DFT results

[DD-RSH-CAM] cubic calcium fluoride, Zr incorporated on the Ca sublattice: d_NN(Zr–F) at q = -2 = 2.36 Å, Δr(Zr) from the lattice site, q = -2 = 0.26 Å